Computed values

PBEsol on r2SCAN geometries gives Hf impurity in cubic RuAl [Pm-3m, no. 221] (chemical-potential range limited by precipitation of the pure elements or by vacancies forming spontaneously, without other compounds as competing phases) (remark: the same calculation in r2SCAN missed its lab check; this route is in doubt) an equilibrium activation energy Q for diffusion via Ru vacancies in the Ru-rich limit, measured from its lowest-energy site of 5.92 eV, an equilibrium activation energy for diffusion by the Al vacancy mechanism, relative to its most stable site (Ru-rich limit) of 5.90 eV, an equilibrium activation energy for diffusion by the Ru vacancy mechanism, relative to its most stable site (Al-rich limit) of 2.75 eV and an equilibrium activation energy Q for diffusion via Al vacancies in the Al-rich limit, measured from its lowest-energy site of 7.74 eV.